Formula	Symmetry	System	Functional	Remark	Result
Mn3Ni(100) surface	I4/mmm	film thickness 8.7 Å	DFT-LDA	doubtful	magnetic moment 0.50 μB per atom
Sc4AuCu2Ga	R-3m	platinum incorporated on the gold sublattice (Pt_Au), 1 of 4 replaced	rVV10	-	density of states within about 0.4 eV of the Fermi level 0.791 states/eV per atom
Ta4TiV3Fe4	P2/m	-	DFT (PBEsol)	-	formation energy -0.24 eV per atom
ordered WSe0.5Te1.5	Cm	-	rVV10	-	formation energy -0.08 eV per atom
ZnCr2SnO6	R3	neutral Cr-on-Sn antisite, 40-atom cell	DD-RSH-CAM	-	computed widest gap near the Fermi level 3.586 eV; computed gap between filled and empty levels 3.586 eV; net spin moment of the cell 26 μB; largest spin moment on one atom 2.692 μB
Pt4Sn	C2/c	neutral vacancy on the platinum sublattice (V_Pt) (11-fold site), platinum-rich, 30 atoms/cell	DFT (PBEsol)	-	formation energy 1.00 eV
Rb5KMo2Se8	P-42m	-	DFT (PBEsol)	doubtful: the cell and its end members may not have kept one structure	energy of mixing from K3MoSe4 and Rb3MoSe4 in the I-43m structure 1.277 meV/atom
BaBiS2F	P4/nmm	(101) surface, 11.8 Å film	HSE06 hybrid DFT	-	ionization energy 4.57 eV
Zr2Sn	I4/mcm	neutral Zr vacancy, 24-atom cell, Zr-rich	HSE06 hybrid DFT	doubtful: it includes the strain energy of another functional's geometry	formation energy 3.61 eV
WReS4	Cm	-	rev-vdW-DF2	-	formation energy -0.68 eV per atom
Zr7TaC4	P3m1	-	HSE06 hybrid DFT	-	computed band gap 0.00 eV
FeCoNi3(001) surface	Cmcm	film thickness 3.5 Å	HISS	doubtful: it includes the strain energy of another functional's geometry	surface energy 1.51 J/m²
BaAu5(10-10) surface	P6/mmm	film thickness 4.0 Å	HSE06 hybrid DFT	doubtful: it includes the strain energy of another functional's geometry	surface energy 0.89 J/m²
rock-salt GaN	-	tantalum incorporated on the gallium sublattice (Ta_Ga), 1 of 27 replaced	r2SCAN+D3(BJ)-ATM+SOC	-	substitution energy 0.06 eV
PdAgO2	C2/m	neutral vacancy on the oxygen sublattice (V_O) (3-fold site), 24-atom cell, μi = μi(pure element)	r2SCAN meta-GGA	-	formation energy 2.09 eV
VCo2NiSi5	P3m1	-	SevenNet-0 (machine-learned potential)	-	elastic constant C44 10.70 GPa; Poisson's ratio (Hill average) 0.447; longitudinal speed of sound in a polycrystal 6.481 km/s; transverse speed of sound in a polycrystal 2.009 km/s; elastic Debye temperature 288.9 K